Calculated properties

Compound	Space group	System	Theory	Remark	Result
WV<sub>3</sub>SeTe<sub>7</sub>	Pm	same cell size and shape as WMo<sub>3</sub>SeTe<sub>7</sub>	rev-vdW-DF2	-	DOS near E<sub>F</sub> (about ±0.4 eV) 0.738 states/eV per atom
Ir<sub>2</sub>CoAl<sub>3</sub>	C2/m	+1.2% strain applied along the [010] axis	DFT (r2SCAN)	doubtful	DOS near E<sub>F</sub> (about ±0.4 eV) 0.271 states/eV per atom; spin polarization near the Fermi level 45.41 %
TaVN<sub>2</sub>	P-6	under 6 GPa pressure	DFT (LDA)	-	DOS near E<sub>F</sub> (about ±0.4 eV) 0.213 states/eV per atom
SnPt<sub>3</sub>Se<sub>8</sub>	C2/m	(100)-plane biaxial strain: +1%	PBE+D3(BJ)	-	DOS near E<sub>F</sub> (about ±0.4 eV) 0.230 states/eV per atom; strain energy per atom 2.006 meV atom⁻¹; mean biaxial stress (tension positive) 1.507 GPa
Nb<sub>2</sub>SSe<sub>3</sub>	P-3m1	-	GFN1-xTB (tight binding)	-	DOS near E<sub>F</sub> (about ±0.4 eV) 1.049 states/eV per atom
PtPdAu<sub>2</sub>	P2/m	+1.5% strain applied along the [100] axis	DFT (LDA)	doubtful: the average over energy may be far from the value at the Fermi level itself, and can even change the other way	DOS near E<sub>F</sub> (about ±0.4 eV) 0.635 states/eV per atom
CaCdZn10	P6/mmm	+3.6% uniaxial strain along [11-20], other dimensions held	DFT (r2SCAN)	-	DOS near E<sub>F</sub> (about ±0.4 eV) 0.328 states/eV per atom; stress along the uniaxial loading direction (positive for tension) 2.424 GPa
Ni5Cu3In4	P3m1	+2% uniaxial strain along [0001], other dimensions held	DFT (LDA)	-	DOS near E<sub>F</sub> (about ±0.4 eV) 0.563 states/eV per atom